Calculated properties

formula; space group; case; method; remark; result
SrBiO3; No. 146; -; r2SCAN; -; "C44 41.18 GPa; Poisson's ratio (Voigt–Reuss–Hill average) 0.329; longitudinal wave velocity of the polycrystalline aggregate 4.566 km/s; transverse elastic wave velocity in the polycrystal 2.304 km/s; Debye temperature from elastic constants 301.9 K"
Cd5HgTe6(100) surface; No. 5; film 13.8 angstroms in thickness; r2SCAN; -; electron affinity (EA) 4.02 eV
SrNi4In2; No. 140; -; SevenNet-0 (machine-learned potential); -; V/N 17.6 Å³/atom
BaGeAs(11-20) surface; No. 187; film 18.3 angstroms in thickness; HSE06; doubtful: it includes the strain energy of another functional's geometry; γ_surf 0.05 J m⁻²
Li3OsO4; No. 12; -; r2SCAN+D3(BJ); not the ground state; "average DOS within approximately ±0.2 eV of the Fermi level 0.252 states/eV per atom; electron spin polarization in an energy window around E_F 69.71 %; maximum local spin moment 1.226 μ_B"
Al2B5N7; C2; -; PBEsol; -; "polycrystalline shear modulus in the Voigt-Reuss-Hill approximation 230.9 GPa; Hill Young's modulus E_H 553.8 GPa; Poisson's ratio (Voigt–Reuss–Hill average) 0.199; H_V (empirical estimate) 34.87 GPa"
WCo4NiSi9; No. 160; -; HSE06; -; average DOS within approximately ±0.4 eV of the Fermi level 0.226 states/eV per atom
Mg14NbCu; No. 187; neutral Mg vacancy defect (Vac_Mg) (next to 2 Cu and 10 Mg), supercell size: 48 atoms, reference: pure elements; HSE06; doubtful: it includes the strain energy of another functional's geometry; energy of formation 0.70 eV
Mg3Y3AgCuZn; No. 143; Al substituting for Zn (Al_Zn), 1/6 substitution; r2SCAN; -; average DOS within approximately ±0.4 eV of the Fermi level 0.769 states/eV per atom
V2MoB6; No. 191; Ti substituting for vanadium (Ti_V), 1/6 substitution; MACE-MPA-0 (machine-learned potential); -; energy of substitution -1.24 eV
WTiMo2Se8; No. 8; -; rVV10; -; average DOS within approximately ±0.4 eV of the Fermi level 0.401 states/eV per atom
Ti2RhN(11-20) surface; No. 166; film 8.7 angstroms in thickness; HSE06; -; E_vac − E_F 3.49 eV
PtZnIn; F-43m; -; r2SCAN; -; computed E_gap 0.00 eV
Zr4NbC4; -; film, in (001) orientation,, ~9 Å thick, indexed on the ordered crystal's axes; vdW-DF3-opt1; -; average DOS within approximately ±0.2 eV of the Fermi level 0.426 states/eV per atom
Ga6Te3SeS2; No. 8; atomically thin sheet, 1 monolayer; LDA; doubtful: it includes the strain energy of another functional's geometry; formation enthalpy -0.42 eV atom⁻¹
Cd2STe; No. 6; Ag substituting for Cd (Ag_Cd) (site 4 of 6), 1/12 substitution; HSE06; -; "computed largest gap near E_F 0.758 eV; computed HOMO-LUMO energy gap ΔE_HL 0.000 eV"